Formula; Space group; Case; Theory; Remark; Result
amorphous oxide with a metal composition of In:Ga:Zn = 4:1:1; -; "In atom (neighbours O at 2.05, 2.10, 2.12, 2.14 and 2.18 Å; nearest metal Zn at 2.99 Å; 2.8 Å from the defect) at interstitial H (charge 0; as H on metal; nearest metals Zn at 2.0 Å, In at 2.2 Å, Zn at 2.6 Å, In at 2.8 Å and In at 3.1 Å)"; HSE06 on r2SCAN geometries; "a learned potential made the glass; the structure isn't a minimum in HSE06; this form is never the stable one in HSE06"; "l = 0 component of the spin population in the atom's PAW augmentation sphere -0.002 electrons; p-orbital spin population in the atom's PAW sphere -0.003 electrons; on-site d spin population (PAW sphere) -0.001 electrons"
anatase TiO2; I41/amd; interstitial Ag; G0W0 from r2SCAN + r2SCAN relaxation energies; "a lower state may be missing; less sure for a partly filled d or f shell; the host's gap is unsure; not converged with the cell's size; not checked against measurements"; "(+3/+2) triple donor level above the valence band 1.34 eV; (+2/+1) double donor level above the valence band 1.72 eV"
interstitial H near the interface of amorphous Al2O3 on amorphous InGa3Zn2O8; -; 5.5 Å into the amorphous InGa3Zn2O8 from interface 2, bonded to 1 O at charge +1, bonded to 2 Ga at charge -1; DFT-HSE06; "one site in one model; one charge is only metastable; the glass itself may hold the carrier; this method missed its lab check; includes rebonding"; mass-weighted distortion ΔQ (+1/-1) 15.8 amu^½ Å
H2O adsorbed on hydroxylated monoclinic HfO2(-111), with 2.3 terminal OH, 2.3 bridging OH and 2.3 H2O per nm²; -; not dissociated, surface concentration 0.76E14 cm-2; HSE06-D3//r2SCAN+rVV10; not checked against measurements; adsorption energy, negative when adsorption is favourable -1.01 eV
Rh2Si; Pnma; Rh vacancy, the 4c Rh site whose nearest neighbor is Si at 2.47 Å; r2SCAN + defect scattering theory; not checked against measurements; "direction-averaged residual resistivity per atomic percent in the dilute limit 34.6 μΩ cm per at.%; dρ_0,a/dc (c → 0) 37.8 μΩ cm per at.%; b-axis residual resistivity per atomic percent in the dilute limit 38.8 μΩ cm per at.%; c-axis residual resistivity per atomic percent in the dilute limit 27.2 μΩ cm per at.%"
Ru; P63/mmc; Hf on Ru's site at the I1 stacking fault on (0001); DFT-r2SCAN; this method missed its lab check; Δγ per 1% of sites (dilute random solution estimate) -16.4 mJ/m²
amorphous InGaZnO4 (cooled at 270 K/ps); -; O atom (bonded to 1 In and 2 Ga at 1.88 to 2.15 Å), defect-free, quenched sample 4; HSE06 on r2SCAN geometries; "such values missed their lab check; a learned potential made the glass; the sign means little, as η is near 1"; ¹⁷O quadrupole coupling constant (C_Q) 5.50 MHz
amorphous oxide with a metal composition of In:Ga:Zn = 1:2:1; -; "O atom (neighbours Ga at 1.83 Å (which has 4 O), Ga at 1.85 Å (4 O), Zn at 1.99 Å (4 O); 3.11 Å from the defect) at an O vacancy (charge +2; the missing O was bonded to 3 Ga; nearest metals Ga at 2.5 Å, Ga at 2.6 Å, Ga at 2.8 Å, Zn at 3.5 Å and Ga at 3.6 Å), spectrum broadened by 1 eV, photon energies calibrated using the experimental ZnO peak"; r2SCAN with a full core hole; "not checked against measurements; a learned potential made the glass; includes a lasting rearrangement of the glass"; "oxygen K-edge photoabsorption cross section at peak 1 of 4 0.90 Mb; X-ray absorption cross-section σ at the 2nd of 4 O K-edge peaks 1.21 Mb; oxygen K-edge X-ray absorption cross section at peak 3 of 4 0.64 Mb; maximum cross-section of the 4th of 4 peaks in the O K-edge absorption spectrum 0.46 Mb"
free pair of neutral indium and rhenium atoms; -; indium projectile, rhenium target at rest, energies in the laboratory system, classical scattering by the repulsive branch of the lowest state identified; scalar-relativistic r2SCAN; not checked against measurements; "S_n at 162 eV 423 eV Å²; S_n at 485 eV 816 eV Å²; S_n at 1617 eV 1570 eV Å²; S_n at 4850 eV 2670 eV Å²"
alpha-quartz SiO2; P3221; B on Si's site, net spin 1 μB at charge 0 and 0 μB at charge -1; DD-r2SCAN; such values missed their lab check; "E(q = 0, R_eq of q = -1) − E(q = 0, R_eq of q = 0) 1.87 eV; E(q = -1, R_eq of q = 0) − E(q = -1, R_eq of q = -1) 2.73 eV"
Cu(111) (clean surface); -; "reaction Ru(EtCp)2 → Ru(EtCp)* + EtCp* (Ru(EtCp)2 = bis(ethylcyclopentadienyl)ruthenium) at a full inhibitor layer of acetic acid (bound by AcOH → C2H3O2* + ½ H2; 6.7 per nm²), less one molecule per cell,, 1.48 nm² supercell"; r2SCAN+rVV10; "an unconfirmed saddle; the inhibitors move aside, over an unknown barrier"; "Bader atomic charge of the Cu atom taking part in the reaction, at the transition state 0.01 e; Bader atomic charge of the Ru atom taking part in the reaction, at the transition state 0.65 e"
intermediate 2 of SiF3-NHSiH3 + H2O (Si–N scission, NH3-assisted, aqueous, silicon nitride cluster model); -; "3 further explicit waters, etchant at 1 mol/L, associative path; at this point: adduct"; ωB97M-V/SMD//B3LYP-D4; -; "Si–N(leaving group) Wiberg bond index 0.73; intrinsic atomic orbital partial charge on the central silicon atom 1.95 e; leaving N atom charge (IAO) -1.19 e; Wiberg bond index of the newly formed Si–O bond 0.69"
bixbyite indium sesquioxide; Ia-3, #206; Cr_In, charge +1, spin 1, on the In site with 6 O at a mean 2.19 Å, about C2 symmetry, nucleus: In with 6 O at 2.16 to 2.30 Å, 3.79 Å from the atom with the most spin, mean of 2 alike; DFT-HSE06; -; "quadrupolar coupling constant C_Q of ¹¹⁵In 171 MHz; η_EFG 0.51; spin-up minus spin-down electron count in the atom's Voronoi cell 0.001 electrons; local s-channel spin population (PAW-sphere projection) 0.001 electrons"
gas-phase reaction TaFCl4 → TaCl4 + F; -; -; a collision-limit estimate on ωB97M-V//PBE0-D3(BJ); not checked against measurements; "log10 of an upper bound on the high-pressure rate constant in s⁻¹ at 200 °C -38.5; log10 of an upper bound on the high-pressure rate constant in s⁻¹ at 300 °C -28.8; log10 of an upper bound on the high-pressure rate constant in s⁻¹ at 400 °C -21.9"
alpha-aluminium oxide; R-3c, #167; Sb_Al, spin state with total moment 1 μB for defect charge -3 and 0 μB for defect charge -4, metastable form of the defect at charge -4; DFT-r2SCAN; "one charge is never the lowest (negative U); an unsure charge correction; one charge would lose its carrier to a band; such energies were too low in their lab check"; "optical ionization energy (vertical) for electron detrapping from charge -4 1.53 eV; E_em^vert (h⁺ capture, initial q = -4) 5.62 eV"
the reaction CH* → C* + H* on Mo(321); -; -; harmonic transition-state theory on RPBE//rev-vdW-DF2; -; "log₁₀ of the forward rate constant k_f (s⁻¹) at 200 °C 6.0; log₁₀ of the forward rate constant k_f (s⁻¹) at 300 °C 7.2; log₁₀ of the forward rate constant k_f (s⁻¹) at 400 °C 8.1; log₁₀(k_−1/s⁻¹), reverse step, per site with θ = 1 for each reacting adsorbate, T = 300 °C 5.0"